We ran transition-state theory on r2SCAN+rVV10 on one He atom in amorphous WO3 (at one cell's bottleneck, centred 4.13 Å from the nearest atom of the undisturbed glass, closest contact He to O 4.14 Å) (remark: not checked against measurements; a learned potential made the glass; its cells are open ones, with large voids; may be far too high, as there is hardly a barrier; the barrier is only a lower bound for its path; a lower path may be missing; the top is approximate, as no saddle converged; uncertain by an order of magnitude or more; a real film may be far more permeable) and found that its common logarithm of that cell's permeation coefficient in mol/(m s Pa) for a dilute gas at 25 °C is -11.8, its common logarithm of that cell's permeation coefficient in mol/(m s Pa) for a dilute gas at 200 °C is -11.8 and its common logarithm of that cell's permeation coefficient in mol/(m s Pa) for a dilute gas at 400 °C is -11.8.
We ran transition-state theory on r2SCAN+rVV10 on one HF molecule in amorphous As2Se3 (at one cell's bottleneck, centred 2.54 Å from the nearest atom of the undisturbed glass, closest contact H to Se 2.44 Å) (remark: not checked against measurements; a learned potential made the glass; uncertain by an order of magnitude or more; a real film may be far more permeable) and found that its common logarithm of that cell's permeation coefficient in mol/(m s Pa) for a dilute gas at 200 °C is -14.6 and its common logarithm of that cell's permeation coefficient in mol/(m s Pa) for a dilute gas at 400 °C is -14.3.
When one H2 molecule in amorphous Y2Si2O7 (at one cell's bottleneck, in a ring of 3 Y, 2 Si and 5 O atoms, centred 1.8 Å from the nearest atom of the undisturbed glass, closest contact H to O 1.93 Å) is calculated with transition-state theory on r2SCAN+rVV10 (remark: not checked against measurements; a learned potential made the glass; bonds of the glass change; uncertain by an order of magnitude or more; a real film may be far more permeable), the common logarithm of that cell's permeation coefficient in mol/(m s Pa) for a dilute gas at 25 °C is -39.7, the common logarithm of that cell's permeation coefficient in mol/(m s Pa) for a dilute gas at 200 °C is -29.9, the common logarithm of that cell's permeation coefficient in mol/(m s Pa) for a dilute gas at 400 °C is -25.0 and the common logarithm of that cell's permeation coefficient in mol/(m s Pa) for a dilute gas at 900 °C is -19.9.
We ran transition-state theory on r2SCAN+rVV10 on one N2 molecule in amorphous SnO2 (at one cell's bottleneck, in a ring of 5 Sn and 5 O atoms, centred 1.75 Å from the nearest atom of the undisturbed glass, closest contact N to O 2.25 Å) (remark: not checked against measurements; a learned potential made the glass; bonds of the glass change; for the intact gas, which may also react with the glass; uncertain by an order of magnitude or more; a real film may be far more permeable) and found that its common logarithm of that cell's permeation coefficient in mol/(m s Pa) for a dilute gas at 25 °C is -100.4, its common logarithm of that cell's permeation coefficient in mol/(m s Pa) for a dilute gas at 200 °C is -69.1 and its common logarithm of that cell's permeation coefficient in mol/(m s Pa) for a dilute gas at 400 °C is -53.1.
When one He atom in silicon-rich amorphous SiN:H containing 13 at.% hydrogen (modeled as Si52N56H16) (at one cell's bottleneck, in a ring of 6 Si and 4 N atoms, centred 1.85 Å from the nearest atom of the undisturbed glass, closest contact He to N 2.12 Å) is calculated with transition-state theory on r2SCAN+rVV10 (remark: not checked against measurements; the glass is a bond-switching model; uncertain by an order of magnitude or more; a real film may be far more permeable), the common logarithm of that cell's permeation coefficient in mol/(m s Pa) for a dilute gas at 25 °C is -33.9, the common logarithm of that cell's permeation coefficient in mol/(m s Pa) for a dilute gas at 200 °C is -26.2 and the common logarithm of that cell's permeation coefficient in mol/(m s Pa) for a dilute gas at 400 °C is -22.3.
When one triplet O2 molecule in amorphous SiOₓ with x = 1.5 (modelled as Si44O66) is calculated with transition-state theory on PBE0-D3(BJ) on r2SCAN+rVV10 geometries (remark: not checked against measurements; the glass is a bond-switching model; the search can miss sites where the gas takes an electron or reacts; uncertain by an order of magnitude or more; a real film may be far more permeable), the median log10 gas permeability over 5 cells (mol·m⁻¹·s⁻¹·Pa⁻¹, dilute limit, 25 °C) is -29.6, the median log10 gas permeability over 5 cells (mol·m⁻¹·s⁻¹·Pa⁻¹, dilute limit, 200 °C) is -24.3, the median log10 gas permeability over 5 cells (mol·m⁻¹·s⁻¹·Pa⁻¹, dilute limit, 400 °C) is -21.5 and the median log10 gas permeability over 5 cells (mol·m⁻¹·s⁻¹·Pa⁻¹, dilute limit, 900 °C) is -18.6.
When one H2 molecule in In2O3 glass is calculated with transition-state theory on r2SCAN on r2SCAN+rVV10 geometries (remark: not checked against measurements; a learned potential made the glass; for the intact gas, which may also react with the glass; uncertain by an order of magnitude or more; a real film may be far more permeable; in some cells a lower path may be missing, or the barrier is only a lower bound for its path), the median log10 gas permeability over 5 cells (mol·m⁻¹·s⁻¹·Pa⁻¹, dilute limit, 25 °C) is -51.8, the median log10 gas permeability over 5 cells (mol·m⁻¹·s⁻¹·Pa⁻¹, dilute limit, 200 °C) is -37.7 and the median log10 gas permeability over 5 cells (mol·m⁻¹·s⁻¹·Pa⁻¹, dilute limit, 400 °C) is -30.6.
We ran transition-state theory on r2SCAN+rVV10 on one H2O molecule in La2Si2O7 glass (at one cell's bottleneck, in a ring of 2 La, 3 Si and 5 O atoms, centred 1.29 Å from the nearest atom of the undisturbed glass, closest contact H to O 1.82 Å) (remark: not checked against measurements; a learned potential made the glass; bonds of the glass change; may hold only below about 10^-4 Pa; for the intact gas, which may also react with the glass; a lower path may be missing; uncertain by an order of magnitude or more; a real film may be far more permeable) and found that its common logarithm of that cell's permeation coefficient in mol/(m s Pa) for a dilute gas at 25 °C is -27.6.
When one Ar atom in Ta3N5 glass (at one cell's bottleneck, centred 1.65 Å from the nearest atom of the undisturbed glass, closest contact Ar to N 2.61 Å) is calculated with transition-state theory on r2SCAN+rVV10 (remark: not checked against measurements; a learned potential made the glass; bonds of the glass change; what the saddle joins is unconfirmed; the barrier is only a lower bound for its path; a lower path may be missing; uncertain by an order of magnitude or more; a real film may be far more permeable), the common logarithm of that cell's permeation coefficient in mol/(m s Pa) for a dilute gas at 25 °C is -109.5, the common logarithm of that cell's permeation coefficient in mol/(m s Pa) for a dilute gas at 200 °C is -74.3 and the common logarithm of that cell's permeation coefficient in mol/(m s Pa) for a dilute gas at 400 °C is -56.5.
When one triplet O2 molecule in Hf2Si2O5N2 glass (at one cell's bottleneck, in a ring of 2 Hf, 4 Si, 2 N and 4 O atoms, centred 1.84 Å from the nearest atom of the undisturbed glass, closest contact O to O 2.32 Å) is calculated with transition-state theory on r2SCAN+rVV10 (remark: not checked against measurements; a learned potential made the glass; the search can miss sites where the gas takes an electron or reacts; for the intact gas, which may also react with the glass; uncertain by an order of magnitude or more; a real film may be far more permeable), the common logarithm of that cell's permeation coefficient in mol/(m s Pa) for a dilute gas at 25 °C is -56.9, the common logarithm of that cell's permeation coefficient in mol/(m s Pa) for a dilute gas at 200 °C is -41.7, the common logarithm of that cell's permeation coefficient in mol/(m s Pa) for a dilute gas at 400 °C is -34.0 and the common logarithm of that cell's permeation coefficient in mol/(m s Pa) for a dilute gas at 900 °C is -26.0.
When one Cl2 molecule in TiSi2O6 glass is calculated with transition-state theory on r2SCAN on r2SCAN+rVV10 geometries (remark: not checked against measurements; a learned potential made the glass; for the intact gas, which may also react with the glass; uncertain by an order of magnitude or more; a real film may be far more permeable; in some cells counted from a lower form of the glass, or a lower path may be missing), the median log10 gas permeability over 5 cells (mol·m⁻¹·s⁻¹·Pa⁻¹, dilute limit, 200 °C) is -41.2, the median log10 gas permeability over 5 cells (mol·m⁻¹·s⁻¹·Pa⁻¹, dilute limit, 400 °C) is -33.8 and the median log10 gas permeability over 5 cells (mol·m⁻¹·s⁻¹·Pa⁻¹, dilute limit, 900 °C) is -26.1.
When one Ar atom in GeSe glass (at one cell's bottleneck, in a ring of 10 Ge and 6 Se atoms, centred 2.32 Å from the nearest atom of the undisturbed glass, closest contact Ar to Se 2.97 Å) is calculated with transition-state theory on r2SCAN+rVV10 (remark: not checked against measurements; a learned potential made the glass; the top is approximate, as no saddle converged; uncertain by an order of magnitude or more; a real film may be far more permeable), the common logarithm of that cell's permeation coefficient in mol/(m s Pa) for a dilute gas at 25 °C is -31.6, the common logarithm of that cell's permeation coefficient in mol/(m s Pa) for a dilute gas at 200 °C is -25.2 and the common logarithm of that cell's permeation coefficient in mol/(m s Pa) for a dilute gas at 400 °C is -21.9.
When one triplet O2 molecule in MgSiO3 glass is calculated with transition-state theory on rev-vdW-DF2 on r2SCAN+rVV10 geometries (remark: not checked against measurements; a learned potential made the glass; the search can miss sites where the gas takes an electron or reacts; uncertain by an order of magnitude or more; a real film may be far more permeable; in some cells a lower path may be missing, or counted from a lower form of the glass, or the gas is partly an ion, which semilocal DFT favours), the median log10 gas permeability over 5 cells (mol·m⁻¹·s⁻¹·Pa⁻¹, dilute limit, 25 °C) is -63.2, the median log10 gas permeability over 5 cells (mol·m⁻¹·s⁻¹·Pa⁻¹, dilute limit, 200 °C) is -45.6, the median log10 gas permeability over 5 cells (mol·m⁻¹·s⁻¹·Pa⁻¹, dilute limit, 400 °C) is -36.6 and the median log10 gas permeability over 5 cells (mol·m⁻¹·s⁻¹·Pa⁻¹, dilute limit, 900 °C) is -27.5.
We ran transition-state theory on r2SCAN+rVV10 on one triplet O2 molecule in amorphous Al2O3 (at one cell's bottleneck, in a ring of 5 Al and 5 O atoms, centred 1.92 Å from the nearest atom of the undisturbed glass, closest contact O to Al 2.14 Å) (remark: not checked against measurements; a learned potential made the glass; the search can miss sites where the gas takes an electron or reacts; for the intact gas, which may also react with the glass; the gas is partly an ion, which semilocal DFT favours; some of the gas's spin passes to the glass; a lower path may be missing; uncertain by an order of magnitude or more; a real film may be far more permeable) and found that its common logarithm of that cell's permeation coefficient in mol/(m s Pa) for a dilute gas at 25 °C is -80.6, its common logarithm of that cell's permeation coefficient in mol/(m s Pa) for a dilute gas at 200 °C is -56.8 and its common logarithm of that cell's permeation coefficient in mol/(m s Pa) for a dilute gas at 400 °C is -44.6.
We ran transition-state theory on r2SCAN+rVV10 on one N2 molecule in BSG (Si30B8O72, B:Si = 4:15) (at one cell's bottleneck, in a ring of 6 Si, 2 B and 8 O atoms, centred 1.99 Å from the nearest atom of the undisturbed glass, closest contact N to O 2.64 Å) (remark: not checked against measurements; the glass is a bond-switching model; uncertain by an order of magnitude or more; a real film may be far more permeable) and found that its common logarithm of that cell's permeation coefficient in mol/(m s Pa) for a dilute gas at 200 °C is -22.6, its common logarithm of that cell's permeation coefficient in mol/(m s Pa) for a dilute gas at 400 °C is -20.1 and its common logarithm of that cell's permeation coefficient in mol/(m s Pa) for a dilute gas at 900 °C is -17.5.
When one NH3 molecule in GeSe2 glass is calculated with transition-state theory on r2SCAN on r2SCAN+rVV10 geometries (remark: not checked against measurements; a learned potential made the glass; may hold only below about 10^2 Pa; uncertain by an order of magnitude or more; a real film may be far more permeable; in some cells a lower path may be missing, or the top is approximate, as no saddle converged, or one of the path's saddles is unconfirmed, so the barrier may be too low), the median log10 gas permeability over 5 cells (mol·m⁻¹·s⁻¹·Pa⁻¹, dilute limit, 25 °C) is -24.0.